DFT results

| formula | space group | case | method | principal component of A(¹⁴N) with the smallest absolute value [MHz] | ¹⁴N HFC principal value A_ii (second largest in magnitude) [MHz] | largest-magnitude principal component of the nitrogen-14 hyperfine interaction [MHz] | part of the ¹⁴N hyperfine constant a_iso due to core-electron spin polarization [MHz] |
|---|---|---|---|---|---|---|---|
| BN (boron nitride) | F-43m | Ni dopant on a B site, charge -1, spin 1, about Cs symmetry, nucleus: N with 3 B at 1.49 to 1.51 Å and 1 Ni at 1.81 Å, 1.81 Å from the atom with the most spin | HSE06 | 1.22 | 1.94 | 9.98 | -2.51 |
| wurtzite aluminum nitride | - | Pd dopant on an Al site, charge -2, spin 1/2, about Cs symmetry, nucleus: N with 4 Al at 1.89 to 1.91 Å, 3.15 Å from the atom with the most spin | HSE06 | 6.89 | 6.90 | 10.4 | -0.94 |
| wurtzite gallium(III) nitride | P63mc | F–Li complex (F_i–Li_Ga), charge -2, spin 1/2, about Cs symmetry, nucleus: N with 4 Ga at 1.93 to 1.97 Å, 2.76 Å from the atom with the most spin | HSE06 | 9.56 | 9.65 | 20.4 | -3.39 |